HSE predicts that Ba3Ge2S7 (P2_1/c) has a calculated smallest direct gap of 3.65 eV and a calculated band gap with SOC of 3.50 eV.
r²SCAN predicts that MoMn8Ni9Al18 (C2/m) has an E_form of -0.48 eV/atom.
r²SCAN predicts that wurtzite MgS (P6_3mc) has a density of 2.06 g/cm³ and a cohesive energy of 3.99 eV/atom. In experiments on MgS (Fm-3m), the cohesive energy is 739 kJ/mol (heats of formation). In experiments on MgS (cubic, Fm-3m), the density is 2.68 g/cm³ (theoretical density).
the study of adsorption in BEEF-vdW (on RPBE's structures) predicts that the (112) surface of Pt8Te (I4/mmm) has a σ_BEEF-vdW(ΔE_ads(H)) of 0.07 eV, a σ_BEEF-vdW(ΔE_ads(S)) of 0.29 eV and a σ_BEEF-vdW(ΔE_ads(H) − ΔE_ads(S)) of 0.28 eV.
the study of a defect (r²SCAN, against HSE06's band edges, with one trapped carrier's self-interaction removed) gives Mg at an interstitial site in Ti3W2O12 (Pbcn) a defect formation energy E_f (E_F at midgap, most favorable chemical potentials) of -1.21 eV and a ΔE_f of the interstitial (E_F at mid-gap, μ of the pure element) of -5.60 eV.
r²SCAN+rVV10 gives ScInTe3 (R-3m) a calculated band gap E_g of 0.60 eV.
HSE06+D3 predicts that In2CrTe4 (C2/m) (remark: the magnetic order is undecided) has a total magnetic moment per atom of 0.00 Bohr magnetons per atom.
r²SCAN predicts that Li5Cu7 (C2/m) has a density of 5.46 g/cm³, a signed distance to the hull of all other phases (positive above) of 62 meV atom⁻¹, a cohesive energy of 2.90 eV/atom and a DOS(E_F) of 0.30 per eV per atom.
r²SCAN+rVV10 predicts that MgAl2Se4 (I-4) has an E_form of -1.15 eV/atom.
r²SCAN gives a (311) slab of C15 HfFe2 (Fd-3m) (remark: on (311), O next to Hf, H to Fe and Hf) a dissociation barrier of adsorbed H2O (r2SCAN) of 0.20 eV and a transition-state energy E_TS for dissociative adsorption of H2O (r²SCAN) of -0.873 eV.
HSE gives Mg(BF4)F (C2/c) a calculated smallest direct gap of 10.05 eV.
r²SCAN+rVV10 gives YInSe3 (Pnma) a density of 6.00 g/cm³, a signed distance to the hull of all other phases (positive above) of 45 meV atom⁻¹ and a cohesive energy of 4.41 eV/atom.
r²SCAN gives Pd5Ga2 (Pnma) a modulus of rigidity of 58 GPa and a Young's modulus of 155 GPa.
r²SCAN predicts that interstitial B in Hf3Cu4Si2 (P-62m) has a binding energy of an extra boron atom to the host lattice of -1.03 eV, a ΔV on adding one B atom of 8.8 Å^3 and a change in total cell magnetisation on addition of one boron atom of 0.00 Bohr magnetons.
the study of adsorption in HSE06+D4 (starting from r²SCAN+rVV10's structures) gives a (010) slab of Ag2HgGeTeS3 (Cm) a HSE06-D4 adsorption energy of CO of -0.45 eV.
r²SCAN predicts that a neutral vacant Os site in Zr54Os17 (Immm) (Os-rich) has a formation energy of 2.47 eV.
RPBE gives a (10-1) slab of Sc6SiS5 (C2/m) a RPBE molecular adsorption energy of NH3 of -0.58 eV.
r²SCAN predicts that distorted-rutile NbO2 (I4_1/a) has a total magnetic moment per atom of 0.00 Bohr magnetons per atom.
r²SCAN predicts that a (100) slab of antiperovskite La3AlN (Pm-3m) (remark: on the La2N side of (100), N next to La, H to La and N) has a dissociation barrier of adsorbed NH3 (r2SCAN) of 0.55 eV and a transition-state energy E_TS for dissociative adsorption of NH3 (r²SCAN) of -0.106 eV.
r²SCAN gives La3CSb (P4/mbm) a total magnetic moment per atom of 0.00 Bohr magnetons per atom.
r²SCAN gives the (110) surface of SrIrP (P213) a work function Φ of 2.36 eV.
r²SCAN gives a neutral Se vacancy in K2Sn2Se5 (C2/c) a total magnetic moment change ΔM upon vacancy formation of 0.00 Bohr magnetons.
r²SCAN gives a (0001) slab of hexagonal NbSi2 a work function Φ of 4.03 eV. Experiment gives NbSi2 (P6222) a work function of 4.34 eV.
r²SCAN gives a (010) slab of Hf2AlSi2 (Immm) a work function Φ of 4.37 eV.
r²SCAN predicts that a (112) slab of ScPtAl (Pnma) has a work function Φ of 4.12 eV.
HSE gives LiNiNbO4 (P4_322) a calculated band gap E_g of 4.74 eV.
the study of adsorption in HSE06+D4 (starting from r²SCAN's structures) predicts that a (100) slab of ordered Hf2.5Zr0.5Os2 (P4/mmm) (remark: on one of two sides that nearly tie) has an E_ads(H) from HSE06+D4 of -1.175 eV.
r²SCAN gives a (001) slab of WNi (P2_1/m) (no spin) a surface formation energy of 2.82 J/m².
r²SCAN+rVV10 gives a (11-20) slab of LiGe3SbTe5 (R3m) (remark: a learned potential puts a cut that couldn't be used 0.14 J/m² lower) a CBM depth below vacuum (semi-local functional) of 4.09 eV and a semilocal ionisation potential IP = E_vac − E_V of 4.90 eV.
r²SCAN+D4 predicts that Te2SO7 (Pmn2_1) has a total magnetic moment per atom of 0.00 Bohr magnetons per atom.
r²SCAN+U gives InV3O9 (C2/c) a bulk modulus B_0 of 33 GPa.
r²SCAN gives a dilute Cu dopant in VB3 (C2/m) a Cu solution energy E_sol of 2.39 eV, an enthalpy of solution of Cu at saturation of 2.39 eV, a misfit volume of Cu of 7.2 Å^3 and a heat of solution at saturation minus that from the element of 0.00 eV.